Calculated properties

Within DD-RSH-CAM, the point defect Ge(Bi) in Bi2GeO5 (space group Cmc21, orthorhombic) is found to have a (3+/1+) defect level above the top of the valence band of 1.39 eV, a (3+/1+) defect level below the bottom of the conduction band of 3.49 eV, a (1+/1−) defect level above the top of the valence band of 3.13 eV and a (1+/1−) defect level below the bottom of the conduction band of 1.75 eV.
Within HSE, the point defect V(In) in AgInTeS (space group Cc, monoclinic) (remark: further charges may be stable) is found to have a (1+/1−) defect level above the top of the valence band of 0.49 eV, a (1+/1−) defect level below the bottom of the conduction band of 0.66 eV, a (1−/2−) defect level above the top of the valence band of 0.95 eV and a (1−/2−) defect level below the bottom of the conduction band of 0.20 eV.
Within DD-RSH-CAM, N on Te's site in Cu2CdGeTeSe3 (space group Cm) is found to have a (0/1−) defect level above the top of the valence band of 0.04 eV and a (0/1−) defect level below the bottom of the conduction band of 1.02 eV.
Mn on Sn's site in Cd2SnSiP4 (space group I-4) was studied in HSE, where its (1+/0) defect level above the top of the valence band equals 0.03 eV, its (1+/0) defect level below the bottom of the conduction band equals 1.92 eV, its (0/1−) defect level above the top of the valence band equals 0.52 eV, its (0/1−) defect level below the bottom of the conduction band equals 1.43 eV, its (1−/2−) defect level above the top of the valence band equals 0.90 eV and its (1−/2−) defect level below the bottom of the conduction band equals 1.05 eV.
S on O's site next to Zn on Ga's site in β-Ga2O3 (space group C2/m) was studied in HSE (remark: S_O–Zn_Ga(+5) can rearrange into a lower defect; S_O–Zn_Ga(+5) has rearranged away from the named sites; S_O–Zn_Ga(+5) may not be converged; the host may rearrange around S_O–Zn_Ga(+5)), where its (5+/3+) defect level above the top of the valence band equals 1.44 eV and its (5+/3+) defect level below the bottom of the conduction band equals 2.75 eV.
The point defect Tm(Te) in magnesium telluromolybdate (MgMoTeO6) (space group P21212, orthorhombic) was studied in HSE (remark: 4f levels left out), where its (1+/1−) defect level above the top of the valence band equals 1.37 eV and its (1+/1−) defect level below the bottom of the conduction band equals 2.82 eV.
The point defect Cl(Se) in Ga2SbSe4 (space group P4/nnc, tetragonal) was studied in DD-RSH-CAM, where its (1+/1−) defect level above the top of the valence band equals 2.05 eV and its (1+/1−) defect level below the bottom of the conduction band equals 0.66 eV.
Within r²SCAN with HSE06 band edges, the point defect Zr(K) in K2Zr(BO3)2 (space group R-3m, rhombohedral) is found to have a (0/1−) defect level above the top of the valence band of 4.90 eV and a (0/1−) defect level below the bottom of the conduction band of 0.40 eV.